Computed values

Calculations on AsOI → AsO + I (gas phase) with PBE0-D3(BJ)//ωB97X-D3(BJ) (remark: not checked against measurements) yield a BDE at 0 K of 2.29 eV.
Calculations on the gas-phase dissociation Si(OH)(OtBu)2 → Si(OtBu)2 + OH with PBE0-D3(BJ)//ωB97X-D3(BJ) (remark: not checked against measurements) yield a BDE at 0 K of 3.48 eV.
Calculations on the dissociation of gaseous TaCl<sub>2</sub>(NH<sub>2</sub>) into TaCl<sub>2</sub> and NH<sub>2</sub> with PBE0-D3(BJ)//ωB97X-D3(BJ) (remark: not checked against measurements; a ground state's spin is unsure) yield a BDE at 0 K of 4.33 eV.
Calculations on the gas-phase dissociation SO3 → SO2 + O with B2GP-PLYP-D3(BJ)//ωB97X-D3(BJ) (remark: not checked against measurements) yield a BDE at 0 K of 3.38 eV.
With B2GP-PLYP-D3(BJ)//ωB97X-D3(BJ), we obtain for the gas-phase dissociation AlMe(OMe)2 → Al(OMe)2 + CH3 (remark: not checked against measurements) a BDE at 0 K of 3.51 eV.
Calculations on the gas-phase dissociation WH2Cl3 → WH2Cl2 + Cl with r2SCAN-D4//ωB97X-D3(BJ) (remark: not checked against measurements; a structure keeps a stray imaginary mode) yield a BDE at 0 K of 3.69 eV.
With PBE0-D3(BJ)//ωB97X-D3(BJ), we obtain for the gas-phase dissociation InH2(NMe3) → InH2 + NMe3 (remark: not checked against measurements) a BDE at 0 K of 0.75 eV.
With r2SCAN-D4//ωB97X-D3(BJ), we obtain for ZrCl<sub>3</sub>(OSiH<sub>3</sub>) → ZrCl<sub>2</sub>(OSiH<sub>3</sub>) + Cl (gas phase) (remark: not checked against measurements) a BDE at 0 K of 5.02 eV.
Calculations on vapor-phase Zn(SH) splitting into one zinc atom and SH with PBE0-D3(BJ)//ωB97X-D3(BJ) (remark: not checked against measurements) yield a BDE at 0 K of 1.32 eV.
With PBE0-D3(BJ)//ωB97X-D3(BJ), we obtain for the gas-phase dissociation SiMe3(NEtMe) → SiMe3 + NEtMe (remark: not checked against measurements) a BDE at 0 K of 3.80 eV.
Calculations on the gas-phase dissociation SiMe3(NCO) → SiMe2(NCO) + CH3 with B2GP-PLYP-D3(BJ)//ωB97X-D3(BJ) (remark: not checked against measurements) yield a BDE at 0 K of 3.89 eV.
Calculations on the gas-phase dissociation MoO2Cl(OEt) → MoO2Cl + OEt with PBE0-D3(BJ)//ωB97X-D3(BJ) (remark: not checked against measurements; a structure keeps a stray imaginary mode) yield a BDE at 0 K of 4.07 eV.